First-principles data

Task: estimate the r2SCAN result for a neutral Pd vacancy in CaY2Pd (space group P4/mmm) (32-atom cell, from the pure elements).
Answer: formation energy 2.3 eV

Q: What does rVV10 give for a neutral sulfur vacancy (V_S) (site 4 of 8) in HfSn3S8 (space group Pm) (24-atom supercell, referenced to the pure elements)?
A: The formation energy is 1.4 eV.

Task: estimate the r2SCAN result for a neutral copper-on-zinc antisite (Cu_Zn) in Ti3CuZn2 (space group P4/mmm) (24-atom supercell, referenced to the pure elements).
Answer: formation energy 0.5 eV

Task: estimate the HSE06 result for a neutral tin vacancy (V_Sn) (next to 1 C) in Sn3Si3CGe5 (space group Cm) (36-atom supercell, referenced to the pure elements) (remark: doubtful: it includes the strain energy of another functional's geometry).
Answer: formation energy 2.9 eV

Q: What does PET-OMat-S+D3(BJ) (machine-learned potential) give for a neutral tellurium vacancy (V_Te) (site 3 of 6) in BiInSb2Te6 (space group P1) (30-atom supercell, referenced to the pure elements) (remark: doubtful)?
A: The formation energy is 1.4 eV.

Q: What does PET-OMAD-S (machine-learned potential) give for a neutral carbon vacancy (Vac_C) (next to 3 Nb and 3 V) in Nb3V2C2N3 (space group P3m1) (40-atom supercell, referenced to the pure elements)?
A: The formation energy is 1.5 eV.

Task: estimate the PBEsol result for a neutral iodine-on-bromine antisite (I_Br) in Rb2PdI2Br4 (space group I4/mmm) (36-atom supercell, referenced to the pure elements).
Answer: formation energy 0.3 eV

Q: What does HSE06 give for a neutral P-on-S antisite in La3P2S (space group P-3m1) (54-atom cell, from the pure elements) (remark: doubtful: it includes the strain energy of another functional's geometry)?
A: The formation energy is 1.2 eV.

Task: estimate the HSE06 result for a neutral oxygen vacancy (V_O) (next to 2 Ta) in K3ZrTa2O9 (space group P-3m1) (30-atom supercell, referenced to the pure elements) (remark: doubtful: it includes the strain energy of another functional's geometry).
Answer: formation energy -1.5 eV

Q: What does PBEsol give for a neutral germanium vacancy (V_Ge) (site 1 of 2) in Si2GeSn (space group R3m) (32-atom supercell, referenced to the pure elements)?
A: The formation energy is 1.5 eV.

Q: What does HSE06 give for a neutral tin vacancy (V_Sn) in NbNiSn (space group P63/mmc) (36-atom supercell, referenced to the pure elements) (remark: doubtful: it includes the strain energy of another functional's geometry)?
A: The formation energy is 3.1 eV.

Q: What does PET-MAD-S 1.6 (machine-learned potential) give for a neutral Pd vacancy in BaPd2Ag4 (space group I4/mmm) (28-atom cell, from the pure elements)?
A: The formation energy is 1.7 eV.

Task: estimate the PET-OMat-S (machine-learned potential) result for a neutral silicon vacancy (V_Si) (site 1 of 2) in RuNi3Si8 (space group Fmmm) (24-atom supercell, referenced to the pure elements).
Answer: formation energy 1.6 eV

Task: estimate the MS0 result for a neutral lead-on-lithium antisite (Pb_Li) in CsCl-type LiPb (supercell of 32 atoms, under lead-rich conditions) (remark: doubtful: it includes the strain energy of another functional's geometry).
Answer: formation energy 0.4 eV

Task: estimate the r2SCAN result for a neutral S vacancy (site 2 of 2) in Sn3PS4F3 (space group R3) (33-atom cell, from the pure elements) (remark: doubtful: it includes the strain energy of another functional's geometry).
Answer: formation energy 0.7 eV

Task: estimate the PET-OMAD-S (machine-learned potential) result for a neutral Ag vacancy (site 3 of 4) in Ag7Al (space group P-1) (24-atom cell, Ag-rich).
Answer: formation energy 0.9 eV

Task: estimate the r2SCAN+D3(BJ) result for a neutral lutetium interstitial (Lu_i) in Lu2ZnO4 (space group C2/m) (28-atom supercell, referenced to the pure elements).
Answer: formation energy -1.2 eV

Q: What does r2SCAN+SOC give for a neutral Sr vacancy (14-fold site) in Sr3Mg4Au4 (space group Immm) (33-atom cell, from the pure elements) (remark: doubtful: it includes the strain energy of another functional's geometry)?
A: The formation energy is 3.0 eV.

Task: estimate the mBEEF result for a neutral As-on-S antisite (next to 2 As and 1 In) in a sheet of InAsS3 (20-atom cell, from the pure elements) (remark: doubtful: it includes the strain energy of another functional's geometry).
Answer: formation energy 1.2 eV

Task: estimate the r2SCAN+D3(BJ) result for a neutral Li interstitial in HfSeH2 (space group R-3m) (32-atom cell, from the pure elements).
Answer: formation energy -1.4 eV

Q: What does PBEsol give for a neutral Sb vacancy (site 4 of 4) in In8PAs3Sb4 (space group Pm) (32-atom cell, from the pure elements)?
A: The formation energy is 2.1 eV.

Q: What does BEEF-vdW give for a neutral Ga-on-Cu antisite (4-fold site) in Ca2Cu3ZnGa4 (space group P-4m2) (30-atom cell, from the pure elements) (remark: doubtful: it includes the strain energy of another functional's geometry)?
A: The formation energy is -0.2 eV.

Q: What does r2SCAN+D3(BJ)-ATM give for a neutral hydrogen interstitial defect (H_i) in Ti6TaAlC4 (space group P-6m2) (48-atom supercell, referenced to the pure elements)?
A: The formation energy is -0.8 eV.

Q: What does SevenNet-0 (machine-learned potential) give for a neutral zirconium-on-gallium antisite (Zr_Ga) in ScZrRuGa (space group P4mm) (32-atom supercell, referenced to the pure elements)?
A: The formation energy is 1.4 eV.